Relaxed structures from a DFT study of Si on P's site at the P core of the perfect 60° dislocation in InP (F-43m)

They can include metastable forms and reference structures, such as a clean host or a free molecule. Learned potentials proposed many of the starting structures, and made any amorphous part.

The defect in the dipole's cell (In288P287Si, charge -1), relaxed in r2SCAN:
576
Lattice="19.6787 -20.5315 -0.9592 23.5939 20.5315 0.4259 0 0 16.707" pbc="T T T"
P 25.755 -0.468 -0.33
P 23.923 -3.843 -0.054
In 19.064 -2.971 -0.055
P 16.721 -3.875 0.047
In 26.338 -2.989 -0.048
P 21.709 -7.255 0.122
P 29.086 -7.178 0.146
In 24.116 -6.404 0.096
P 31.571 -3.559 0.1
In 12.023 -3.094 0.07
P 21.512 -17.533 0.209
In 23.966 -16.651 0.208
P 24.136 -14.086 0.226
In 26.581 -13.247 0.244
P 26.64 -10.663 0.2
In 21.778 -9.815 0.199
In 29.075 -9.788 0.23
In 16.911 -6.418 0.196
In 31.515 -6.211 0.202
In 16.808 -16.692 0.266
P 16.955 -14.138 0.33
In 19.345 -13.243 0.258
P 19.379 -10.686 0.253
In 14.637 -9.892 0.393
P 14.576 -7.369 0.401
In 34.196 -2.888 0.417
P 12.248 -10.726 0.53
In 9.828 -6.588 0.615
P 42.138 -0.467 0.583
In 37.468 0.435 0.616
P 7.416 -7.322 0.744
P 9.796 -4.086 0.744
P 35.001 -0.411 0.696
P 38.002 2.955 0.768
In 5.362 -2.924 0.917
In 33.444 4.06 0.94
In 35.857 7.29 0.886
P 33.438 6.566 0.999
P 6.1 -0.438 1.118
In 1.311 0.467 1.11
P 31.087 3.179 1.069
In 31.018 10.69 1.096
In 8.632 0.422 1.182
P 9.237 2.929 1.201
In 28.661 7.355 1.173
P 28.622 9.88 1.201
P 11.776 6.312 1.29
P 26.311 6.43 1.305
In 14.203 7.241 1.343
P 14.212 9.848 1.271
P 21.49 9.819 1.346
In 16.649 10.689 1.335
In 23.885 10.699 1.306
P 16.727 13.269 1.334
P 23.953 13.255 1.342
In 26.345 14.157 1.291
In 11.81 3.696 1.355
In 26.448 3.885 1.361
P 19.122 6.399 1.395
In 21.525 7.259 1.377
In 19.173 14.101 1.369
P 19.408 16.661 1.437
P 26.551 16.708 1.387
In 21.861 17.546 1.436
P 14.871 -0.508 1.533
P 16.871 2.976 1.48
P 24.109 2.964 1.479
In 19.28 3.836 1.494
In 17.244 0.426 1.649
P 22.165 -0.458 1.748
P 29.309 -0.417 1.725
In 24.53 0.432 1.728
In 22.662 -2.986 2.012
In 31.416 0.852 2.028
P 20.279 -3.847 2.051
P 27.668 -3.796 2.075
In 15.447 -3.001 2.076
In 30.117 -2.896 2.129
P 25.371 -7.24 2.197
In 20.489 -6.398 2.205
In 27.794 -6.372 2.218
P 17.937 -17.579 2.344
In 20.352 -16.662 2.303
P 20.524 -14.103 2.34
In 22.941 -13.231 2.316
P 22.991 -10.665 2.289
P 30.276 -10.702 2.336
In 18.193 -9.822 2.344
In 25.413 -9.814 2.283
P 18.11 -7.274 2.286
P 32.729 -7.15 2.315
P 13.124 -3.894 2.292
In 15.81 -13.256 2.43
In 13.336 -6.426 2.431
P 15.82 -10.721 2.467
In 35.202 -6.377 2.46
P 35.395 -3.801 2.512
In 11.048 -9.896 2.622
In 37.909 -2.996 2.571
P 11.007 -7.383 2.688
P 38.564 -0.487 2.697
In 41.015 0.423 2.679
In 34.045 0.681 2.823
In 6.29 -6.437 2.855
In 8.793 -3.166 2.894
In 36.947 3.915 2.869
P 6.392 -3.899 2.978
P 34.553 3.163 3.006
P 37.013 6.442 2.959
In 32.258 7.379 3.1
P 2.475 -0.427 3.178
In 4.951 0.462 3.209
P 5.486 2.995 3.246
In 29.915 4.049 3.169
P 29.869 6.559 3.247
P 32.22 9.894 3.168
P 9.566 -0.728 3.278
In 7.995 3.803 3.294
P 8.108 6.388 3.295
In 27.447 10.73 3.302
In 13.007 10.763 3.347
P 13.152 2.872 3.45
P 15.459 6.388 3.447
In 10.565 7.218 3.369
In 25.115 7.287 3.397
P 17.866 9.822 3.428
P 25.071 9.837 3.387
In 20.285 10.675 3.435
P 27.488 13.268 3.363
In 22.782 14.117 3.439
P 27.642 3.019 3.454
In 15.571 3.808 3.538
P 22.738 6.4 3.467
In 17.883 7.248 3.475
P 20.367 13.238 3.453
P 23.019 16.672 3.514
In 25.437 17.593 3.488
In 13.606 0.306 3.57
P 20.521 2.972 3.6
In 22.901 3.845 3.556
P 25.755 -0.464 3.849
P 18.522 -0.446 3.78
In 20.905 0.429 3.792
In 28.074 0.507 3.777
P 23.923 -3.841 4.123
In 19.023 -2.968 4.1
In 26.338 -2.986 4.129
P 16.672 -3.869 4.183
P 21.71 -7.252 4.298
P 29.087 -7.18 4.325
In 24.116 -6.401 4.272
P 31.571 -3.56 4.276
P 21.52 -17.536 4.381
In 16.807 -16.693 4.439
In 23.977 -16.663 4.379
P 24.14 -14.095 4.401
In 26.587 -13.26 4.423
In 19.345 -13.24 4.431
P 19.381 -10.683 4.427
P 26.644 -10.672 4.377
In 21.779 -9.812 4.373
In 29.076 -9.79 4.413
In 16.893 -6.41 4.361
In 31.515 -6.212 4.38
P 11.451 -0.655 4.442
P 16.957 -14.141 4.504
In 14.615 -9.836 4.536
P 14.53 -7.3 4.508
In 12.081 -3.116 4.509
In 34.194 -2.89 4.592
P 12.239 -10.703 4.695
In 9.821 -6.606 4.803
P 42.156 -0.47 4.753
In 37.463 0.435 4.788
P 7.41 -7.327 4.929
P 34.998 -0.412 4.871
P 38.001 2.954 4.943
P 9.813 -4.116 4.961
In 5.369 -2.933 5.093
In 33.446 4.068 5.115
In 35.856 7.309 5.057
P 31.089 3.184 5.245
P 33.44 6.575 5.172
P 6.069 -0.452 5.309
In 1.339 0.461 5.273
In 28.659 7.354 5.349
In 31.017 10.688 5.274
In 8.6 0.391 5.355
P 9.226 2.902 5.387
P 14.209 9.836 5.448
P 28.621 9.879 5.378
In 11.802 3.632 5.509
In 26.445 3.883 5.538
P 11.777 6.271 5.463
P 26.31 6.429 5.482
In 14.192 7.225 5.52
P 21.49 9.818 5.522
In 16.645 10.682 5.511
In 23.886 10.698 5.482
P 16.726 13.264 5.51
P 23.956 13.253 5.518
In 19.172 14.098 5.545
In 26.349 14.154 5.466
P 19.12 6.398 5.572
In 21.523 7.258 5.553
P 19.41 16.659 5.612
P 26.557 16.703 5.561
In 21.865 17.545 5.611
P 14.936 -0.531 5.747
P 16.866 2.968 5.653
P 24.105 2.963 5.657
In 19.272 3.836 5.669
In 17.282 0.423 5.847
P 22.144 -0.457 5.919
P 29.313 -0.414 5.899
In 24.515 0.429 5.901
P 20.258 -3.844 6.207
P 27.669 -3.794 6.25
In 22.645 -2.985 6.179
In 31.419 0.857 6.206
In 15.503 -3.007 6.279
In 30.118 -2.894 6.305
P 18.099 -7.27 6.448
P 25.371 -7.239 6.371
In 20.48 -6.396 6.373
In 27.794 -6.37 6.394
P 17.938 -17.583 6.514
In 20.351 -16.66 6.469
P 20.524 -14.102 6.512
In 22.939 -13.228 6.483
P 22.991 -10.663 6.461
P 30.277 -10.72 6.512
In 18.187 -9.82 6.514
In 25.413 -9.812 6.453
P 32.727 -7.157 6.492
In 15.806 -13.243 6.591
P 15.807 -10.704 6.605
In 13.363 -6.505 6.633
In 35.199 -6.382 6.635
P 13.224 -3.986 6.595
P 35.391 -3.805 6.687
In 37.903 -2.999 6.741
In 11.046 -9.907 6.805
In 41.007 0.421 6.836
P 11.009 -7.398 6.874
P 38.559 -0.489 6.866
In 6.287 -6.439 7.04
In 34.048 0.683 6.999
In 36.948 3.919 7.041
In 8.781 -3.162 7.088
P 37.011 6.447 7.127
P 6.383 -3.904 7.166
P 34.555 3.166 7.179
In 29.914 4.048 7.346
In 32.257 7.374 7.277
P 32.217 9.887 7.346
P 2.467 -0.429 7.363
In 4.947 0.454 7.401
P 5.481 2.988 7.429
P 29.867 6.557 7.424
P 9.536 -0.725 7.514
In 7.994 3.779 7.478
P 8.109 6.369 7.476
In 10.571 7.191 7.541
In 27.445 10.727 7.48
In 13.004 10.754 7.522
P 27.484 13.265 7.542
P 13.146 2.851 7.623
P 27.642 3.017 7.63
P 15.454 6.375 7.623
P 22.735 6.398 7.644
In 25.112 7.285 7.574
P 17.863 9.815 7.604
P 25.068 9.834 7.564
In 20.282 10.671 7.611
P 20.366 13.235 7.629
In 22.781 14.116 7.614
In 13.575 0.284 7.722
In 15.563 3.792 7.712
In 22.895 3.843 7.733
In 17.876 7.241 7.652
P 23.021 16.671 7.69
In 25.441 17.591 7.663
P 20.515 2.97 7.776
In 28.074 0.504 7.949
P 18.526 -0.453 7.983
P 25.754 -0.466 8.019
In 20.906 0.429 7.981
P 23.918 -3.842 8.289
In 19.05 -2.972 8.285
In 26.333 -2.988 8.301
In 24.113 -6.402 8.444
P 16.707 -3.879 8.384
In 23.962 -16.645 8.544
P 26.64 -10.664 8.549
In 21.776 -9.814 8.545
P 21.706 -7.253 8.466
P 29.086 -7.181 8.499
In 16.909 -6.422 8.544
P 31.571 -3.56 8.453
P 21.508 -17.533 8.553
In 16.809 -16.694 8.608
P 24.133 -14.081 8.573
In 19.346 -13.243 8.604
In 26.58 -13.249 8.586
P 19.378 -10.686 8.596
In 29.075 -9.792 8.582
In 31.515 -6.212 8.555
P 11.442 -0.678 8.632
P 16.955 -14.141 8.664
In 14.632 -9.889 8.712
P 14.566 -7.363 8.691
In 12.067 -3.134 8.709
In 34.195 -2.888 8.769
P 12.243 -10.722 8.871
P 42.12 -0.469 8.922
In 9.823 -6.617 8.987
P 35.003 -0.411 9.046
In 37.47 0.435 8.964
P 7.411 -7.335 9.109
P 38.002 2.956 9.115
P 9.801 -4.126 9.153
In 35.856 7.293 9.233
In 5.362 -2.932 9.277
In 33.445 4.06 9.29
P 33.438 6.566 9.348
In 1.285 0.471 9.425
P 31.089 3.176 9.419
P 6.066 -0.456 9.509
In 28.659 7.351 9.526
In 31.015 10.68 9.452
In 8.63 0.366 9.626
P 9.225 2.886 9.588
P 11.778 6.249 9.644
P 14.207 9.828 9.625
P 28.618 9.875 9.556
In 26.343 14.15 9.643
In 11.798 3.6 9.69
In 26.446 3.883 9.713
P 19.112 6.387 9.749
P 26.309 6.427 9.657
In 14.188 7.215 9.695
In 21.516 7.251 9.73
P 21.484 9.812 9.699
In 16.642 10.677 9.687
In 23.88 10.693 9.658
P 23.95 13.249 9.695
P 16.722 13.259 9.686
In 19.167 14.095 9.719
P 26.552 16.698 9.741
P 16.852 2.95 9.834
P 24.107 2.962 9.831
In 19.261 3.823 9.847
P 19.398 16.656 9.785
In 21.849 17.542 9.777
P 14.873 -0.549 9.974
In 17.241 0.4 10.036
P 22.163 -0.46 10.091
P 29.309 -0.418 10.075
In 24.528 0.43 10.075
P 20.281 -3.85 10.389
P 27.665 -3.796 10.424
In 22.663 -2.988 10.358
In 31.419 0.848 10.377
P 25.367 -7.238 10.546
In 15.522 -3.01 10.468
In 30.115 -2.897 10.48
In 20.349 -16.662 10.649
P 22.986 -10.663 10.638
In 25.409 -9.812 10.629
P 18.113 -7.282 10.629
In 20.491 -6.401 10.551
In 27.792 -6.372 10.567
P 17.933 -17.576 10.693
P 20.52 -14.102 10.69
In 22.936 -13.229 10.664
P 30.276 -10.713 10.684
In 18.194 -9.831 10.691
P 32.728 -7.154 10.667
P 13.264 -4.064 10.729
In 15.814 -13.273 10.767
P 15.824 -10.74 10.781
In 13.378 -6.581 10.796
In 35.2 -6.38 10.812
P 35.394 -3.803 10.864
In 37.907 -2.997 10.921
In 11.047 -9.934 10.98
P 38.562 -0.487 11.047
In 41.011 0.425 11.026
P 11.011 -7.426 11.05
In 6.287 -6.445 11.216
In 34.049 0.678 11.174
In 36.948 3.911 11.218
P 6.393 -3.908 11.343
In 8.802 -3.189 11.301
P 37.012 6.438 11.306
P 34.554 3.161 11.357
P 2.387 -0.425 11.516
In 4.822 0.493 11.503
In 29.914 4.039 11.521
In 32.255 7.362 11.453
P 32.215 9.873 11.522
P 5.46 3.005 11.591
In 7.973 3.819 11.639
P 8.098 6.397 11.643
P 29.865 6.548 11.599
In 10.565 7.202 11.703
In 25.113 7.285 11.75
P 25.067 9.834 11.74
In 27.444 10.726 11.657
In 13.005 10.757 11.696
P 27.483 13.264 11.719
P 13.127 2.815 11.833
P 27.64 3.013 11.806
P 15.447 6.362 11.801
P 22.736 6.399 11.819
In 17.871 7.233 11.829
P 17.858 9.808 11.78
In 20.277 10.666 11.787
P 20.357 13.23 11.805
In 22.77 14.111 11.788
In 25.403 17.587 11.822
P 9.586 -0.773 11.852
P 20.52 2.97 11.95
In 15.556 3.778 11.897
In 22.9 3.845 11.907
P 22.993 16.667 11.86
P 18.556 -0.456 12.142
In 13.683 0.287 12.066
In 20.928 0.43 12.147
In 28.074 0.502 12.128
P 25.754 -0.468 12.198
P 23.923 -3.843 12.473
In 19.07 -2.974 12.463
In 26.337 -2.989 12.48
In 24.115 -6.404 12.624
P 16.732 -3.89 12.557
P 31.57 -3.56 12.628
P 21.508 -17.532 12.736
In 23.962 -16.653 12.728
P 26.638 -10.662 12.727
In 21.776 -9.815 12.727
P 21.708 -7.254 12.65
P 29.085 -7.179 12.674
In 16.918 -6.434 12.72
In 31.515 -6.211 12.731
In 16.808 -16.693 12.794
P 24.133 -14.086 12.753
In 19.344 -13.244 12.786
In 26.578 -13.246 12.768
P 19.377 -10.686 12.781
In 29.074 -9.789 12.757
P 16.953 -14.139 12.856
In 14.644 -9.93 12.884
P 14.59 -7.413 12.855
In 12.141 -3.425 12.882
In 34.196 -2.89 12.946
P 11.555 -0.924 12.942
P 12.245 -10.731 13.053
P 42.134 -0.467 13.111
In 37.468 0.434 13.144
In 9.816 -6.682 13.171
P 35.001 -0.411 13.225
P 7.396 -7.36 13.285
P 9.8 -4.195 13.349
P 38.002 2.955 13.296
In 5.31 -2.937 13.415
In 35.855 7.285 13.411
In 33.444 4.056 13.468
P 33.437 6.562 13.527
P 5.877 -0.423 13.61
In 1.307 0.469 13.634
P 31.087 3.175 13.598
In 31.007 10.657 13.627
In 8.303 0.445 13.671
P 9.171 2.897 13.734
In 28.655 7.341 13.701
P 28.609 9.864 13.732
P 11.765 6.272 13.813
P 26.305 6.422 13.834
P 14.206 9.834 13.799
In 23.881 10.695 13.834
In 26.332 14.15 13.814
In 11.77 3.638 13.87
In 26.445 3.878 13.89
P 19.12 6.398 13.925
In 14.188 7.222 13.87
In 21.523 7.257 13.905
P 21.485 9.817 13.875
In 16.643 10.681 13.863
P 23.943 13.25 13.869
P 16.724 13.263 13.862
In 19.169 14.098 13.897
P 26.51 16.7 13.902
P 16.873 2.964 14.011
P 24.105 2.96 14.007
In 19.278 3.837 14.02
P 19.403 16.659 13.966
In 21.856 17.546 13.964
P 14.995 -0.525 14.195
In 17.335 0.424 14.208
P 22.159 -0.459 14.274
P 29.31 -0.418 14.253
In 24.526 0.427 14.255
In 22.662 -2.987 14.54
P 20.279 -3.849 14.577
P 27.667 -3.796 14.603
In 15.551 -3.019 14.632
In 31.418 0.849 14.558
P 25.369 -7.239 14.726
In 20.489 -6.4 14.734
In 27.793 -6.372 14.746
In 30.116 -2.897 14.658
In 20.35 -16.661 14.832
In 22.938 -13.23 14.843
P 22.988 -10.664 14.818
In 25.41 -9.812 14.809
P 18.109 -7.278 14.816
P 32.728 -7.151 14.844
P 17.935 -17.578 14.875
P 20.521 -14.102 14.87
P 30.275 -10.705 14.861
In 18.19 -9.828 14.875
P 13.362 -4.187 14.922
In 15.81 -13.258 14.958
P 15.814 -10.721 14.988
In 13.421 -6.678 14.98
In 35.201 -6.378 14.989
P 35.394 -3.802 15.042
In 37.907 -2.997 15.1
In 11.044 -9.945 15.164
P 11.025 -7.439 15.236
P 38.561 -0.487 15.227
In 41.01 0.424 15.207
Si 11.454 -0.879 15.335
In 6.261 -6.469 15.384
In 8.671 -3.197 15.414
In 34.048 0.679 15.354
In 36.948 3.913 15.399
P 6.293 -3.933 15.491
P 34.554 3.162 15.536
P 37.012 6.44 15.487
In 32.253 7.359 15.632
P 9.267 -0.706 15.699
P 2.437 -0.424 15.723
In 29.912 4.04 15.699
P 32.212 9.871 15.701
In 4.896 0.482 15.77
P 5.469 3.005 15.781
In 7.977 3.816 15.818
P 8.1 6.397 15.825
P 29.863 6.549 15.778
In 27.437 10.716 15.833
In 10.562 7.213 15.884
In 25.112 7.282 15.927
P 25.061 9.829 15.917
In 13.006 10.761 15.872
P 27.46 13.252 15.891
P 13.162 2.964 16
P 27.639 3.013 15.984
P 15.469 6.409 15.975
P 22.735 6.398 15.997
In 17.892 7.261 16.005
P 17.869 9.83 15.958
In 20.288 10.679 15.965
P 20.366 13.241 15.983
In 22.78 14.118 15.969
P 23.011 16.673 16.045
In 25.427 17.592 16.019
In 13.563 0.425 16.111
P 20.522 2.973 16.128
In 15.601 3.836 16.072
In 22.901 3.845 16.085
P 18.561 -0.451 16.341
In 20.932 0.434 16.337
In 28.075 0.502 16.306
